{"formula": "K4Li4Se3S", "sg": "I4mm", "xc": "DFT (PBEsol)", "transverse speed of sound in a polycrystal [km/s]": 2.494, "elastic Debye temperature [K]": 289.0}
{"formula": "LuTaAs2", "sg": "P63/mmc, No. 194", "xc": "HISS", "lowest optical phonon at the zone centre (negative if imaginary) [cm⁻¹]": 66.42}
{"formula": "BaPdCuGa", "sg": "R3m, No. 160", "xc": "DFT (PBEsol)", "volume [Å³ per atom]": 23}
{"formula": "Ca2Ga3Si", "sg": "Cm", "xc": "DFT (PBEsol)", "bulk modulus [GPa]": 57}
{"formula": "ordered Rb0.25K0.75NaS", "sg": "I4mm, No. 107", "case": "applied [100]–[001] shear of +1.8%", "xc": "DFT (PBEsol)", "calculated band gap [eV]": 2.4}
{"formula": "TaIr2Cu", "sg": "I4/mmm, No. 139", "case": "(001) in-plane biaxial strain of +1.6%, no out-of-plane cell relaxation", "xc": "DFT (r2SCAN)", "mean distance to the nearest neighbour [Å]": 2.716, "shortest distance from Ir to its first shell of neighbours [Å]": 2.716, "longest distance from Ir to its first shell of neighbours [Å]": 2.882}
{"formula": "ordered Hf0.5Zr0.5Pd2", "sg": "F-43m, No. 216", "xc": "DFT (PBEsol)", "lowest optical phonon at the zone centre (negative if imaginary) [cm⁻¹]": -81.72}
{"formula": "PbCd4Te4Se", "sg": "Imm2", "xc": "PET-MAD-S 1.6+D3(BJ) (machine-learned potential)", "volume [Å³ per atom]": 35}
{"formula": "ordered Mg0.25Cd0.25Hg0.5Te", "sg": "P3m1, No. 156", "xc": "DFT (r2SCAN)", "electron effective mass [electron masses]": 0.04}
{"formula": "Sr2CoAuP2", "sg": "P-6m2, No. 187", "xc": "hybrid DFT (HSE06)", "remark": "doubtful: the run may have ended in a false, metastable or unconverged electronic or spin state; without LO-TO splitting", "highest zone-center phonon [cm⁻¹]": 259}
{"formula": "ZrTaPt", "sg": "P4/nmm, No. 129", "xc": "EAM (force field)", "remark": "doubtful: it relaxed to a cell whose proportions differ from the given one's by over 8%; without LO-TO splitting", "highest zone-center phonon [cm⁻¹]": 187}
{"formula": "Au3Co2NiO6", "sg": "C2/m, No. 12", "xc": "hybrid DFT (HSE06)", "remark": "not the ground state", "volume [Å³ per atom]": 11}